Crystal  Case  Functional  Highest harmonic vibrational frequency [cm⁻¹]
neutral complex [Pb(C2O4)(H2O)2] in water  distorted seesaw, singlet, ligand bound by 2 carboxyl O; ligand, in any protonation state: oxalate  B3LYP-D4/C-PCM with no outer waters  3830
Sc(SO4)(H2O)5⁺ (aq)  pentagonal bipyramidal, singlet, ligand bound by 2 sulfuryl O; ligand, in any protonation state: sulfate  B3LYP-D4/C-PCM with no outer waters  3828